1. AgCd2GaS4 (Pmn21), p-type conduction: HSE06 with spin–orbit coupling thermoelectric power at 600 K and a carrier density of 1e+18 cm⁻³ 657 μV K⁻¹, thermoelectric power at 600 K and a carrier density of 1e+19 cm⁻³ 459 μV K⁻¹, thermoelectric power at 600 K and a carrier density of 1e+20 cm⁻³ 271 μV K⁻¹, thermoelectric power at 600 K and a carrier density of 1e+21 cm⁻³ 117 μV K⁻¹
2. Ag3Rh(PO4)2 (C2/m), p-type conduction: r2SCAN with spin–orbit coupling highest power factor normalised by the relaxation time at 300 K 10 ×10¹⁰ W/(m K² s), highest power factor normalised by the relaxation time at 600 K 22 ×10¹⁰ W/(m K² s), highest power factor normalised by the relaxation time at 900 K 26 ×10¹⁰ W/(m K² s)
3. KAs4O6I (P6/mmm), p-type conduction: r2SCAN with spin–orbit coupling thermoelectric power at 900 K and a carrier density of 1e+18 cm⁻³ 724 μV K⁻¹, thermoelectric power at 900 K and a carrier density of 1e+19 cm⁻³ 526 μV K⁻¹, thermoelectric power at 900 K and a carrier density of 1e+20 cm⁻³ 328 μV K⁻¹, thermoelectric power at 900 K and a carrier density of 1e+21 cm⁻³ 132 μV K⁻¹
4. LiGaRh4O8 (F-43m), electrons: HSE06 with spin–orbit coupling highest power factor normalised by the relaxation time at 300 K 9.2 ×10¹⁰ W/(m K² s), highest power factor normalised by the relaxation time at 600 K 25 ×10¹⁰ W/(m K² s), highest power factor normalised by the relaxation time at 900 K 42 ×10¹⁰ W/(m K² s)
5. Ho3ScO6 (R-3), at 600 K: r2SCAN upper cut-off frequency enclosing 50% of the integrated spectral thermal conductivity κ(ω) for 100 nm grains 65 cm⁻¹, upper cut-off frequency enclosing 90% of the integrated spectral thermal conductivity κ(ω) for 100 nm grains 139 cm⁻¹
6. shandite-type Rh3Tl2S2: r2SCAN λep 0.68, share of the total EPC constant due to the three lowest-frequency phonon branches 20 %, SC transition temperature (Tc) 2.9 K, anisotropic superconducting transition temperature 3.3 K, McMillan superconducting critical temperature 3.2 K, Allen-Dynes superconducting critical temperature 3.3 K
7. monoclinic CuMnO2, Cu 2p XPS peak, reference: copper, in space group 225: r2SCAN VBM-referenced binding energy (BE) 932.16 eV, shift in binding energy -0.54 eV, ΔBE (initial-state contribution) -1.19 eV, screening contribution to the core-level shift 0.65 eV
8. Zn3GaRhO6 (R3m), holes: r2SCAN with spin–orbit coupling (remark: The undoped crystal's own electrons and holes change the coefficient by 10 μV/K or more up to 10¹⁸ per cm³ at 600 K and up to 10¹⁹ at 900 K, and the second set's often at heavier doping and lower temperature too. Those values, of which some even have their sign reversed, hang on the gap, and on giving electrons and holes the same relaxation time. r2SCAN usually makes a gap too narrow. HSE06 gives these bands a gap of 2.30 eV; The holes are so heavy that they may hop rather than move in bands, which the calculation assumes) thermoelectric power at 600 K and a carrier density of 1e+18 cm⁻³ 734 μV K⁻¹, thermoelectric power at 600 K and a carrier density of 1e+19 cm⁻³ 568 μV K⁻¹, thermoelectric power at 600 K and a carrier density of 1e+20 cm⁻³ 369 μV K⁻¹, thermoelectric power at 600 K and a carrier density of 1e+21 cm⁻³ 162 μV K⁻¹
9. alpha-cadmium chromate: r2SCAN root-mean-square displacement of oxygen atoms along a at 298 K 0.116 Å, r.m.s. amplitude of vibration of oxygen parallel to the b axis at 298 K 0.124 Å, rms displacement of O along c at 298 K 0.121 Å
10. Ba3Cr2WO9 (P63/mmc): HSE06 ε∞ 4.76, optical refractive index 2.18, birefringence magnitude 0.059, normal-incidence reflectivity from ε∞ 0.138, high-frequency polarizability α∞ 26.3 Å³ per formula unit
11. Ca6Ge2NF (Fm-3m), p-type conduction: r2SCAN with spin–orbit coupling (remark: The undoped crystal's own electrons and holes change the coefficient by 10 μV/K or more up to 10¹⁸ per cm³ at 600 K and up to 10¹⁹ at 900 K, and the second set's often at heavier doping and lower temperature too. Those values hang on the gap, and on giving electrons and holes the same relaxation time. r2SCAN usually makes a gap too narrow. HSE06 gives these bands a gap of 0.66 eV) thermoelectric power at 300 K and a carrier density of 1e+18 cm⁻³ 344 μV K⁻¹, thermoelectric power at 300 K and a carrier density of 1e+19 cm⁻³ 171 μV K⁻¹, thermoelectric power at 300 K and a carrier density of 1e+20 cm⁻³ 74 μV K⁻¹, thermoelectric power at 300 K and a carrier density of 1e+21 cm⁻³ 26 μV K⁻¹
12. CuAu-ordered InGaP2 (P-4m2), electrons: PBEsol on HSE06 bands m*_cond ∥ a at T = 300 K 0.12 mₑ, c-axis conductivity mass at 300 K 0.14 mₑ
13. ordered Sn0.25Ge0.75Te (Pmn21), p-type conduction: r2SCAN with spin–orbit coupling (remark: The undoped crystal's own electrons and holes change the coefficient by 10 μV/K or more up to 10¹⁸ per cm³ at 600 K and up to 10¹⁹ at 900 K, and the second set's often at heavier doping and lower temperature too. Those values hang on the gap, and on giving electrons and holes the same relaxation time. r2SCAN usually makes a gap too narrow. HSE06 gives these bands a gap of 0.64 eV) highest power factor normalised by the relaxation time at 300 K with a Seebeck coefficient of magnitude no less than 100 microvolts per K 19 ×10¹⁰ W/(m K² s)
14. cubic rubidium nickel fluoride (Pm-3m), at 300 K: r2SCAN+U third-order anharmonic force in classically sampled thermal configurations as a percent of the harmonic force 25, percentage contribution of four-phonon processes to the scattering of heat-carrying phonons 10, tunnelling contribution as a percentage of thermal conductivity 5
15. Ba5OSe4 (I4): r2SCAN+rVV10 and r2SCAN Fröhlich coupling constant α for holes 4.76, hole-polaron binding energy Eb 104 meV, average LO phonon energy 20 meV
16. ordered W0.25Mo0.75Te0.5Se1.5 (P3m1): r2SCAN+rVV10 upper limit of the phonon spectrum 350 cm⁻¹, average phonon frequency 188 cm⁻¹, TD derived from the average phonon frequency 360 K, width of the widest forbidden frequency range between phonon bands 0 cm⁻¹, ZPE 34.9 meV/atom, specific heat cv at 298 K 0.231 J/(g K)